Calculated properties

TM predicts that AsTe (space group Fm-3m, No. 225) has a DOS within ~0.4 eV of EF of 0.505 states/eV per atom.
HISS+SOC gives Ta2Nb2FePt (space group Cmme, No. 67) (1 + 1 superlattice) a DOS within ~0.4 eV of EF of 0.593 states/eV per atom.
PBEsol+SOC predicts that Sr2Pt6BC (space group P4mm, No. 99) (1 + 1 superlattice) has a DOS within ~0.4 eV of EF of 0.306 states/eV per atom.
PBEsol predicts that TaNb2WGa2 (space group P4mm, No. 99) (2 + 2 superlattice) has a DOS within ~0.4 eV of EF of 0.683 states/eV per atom.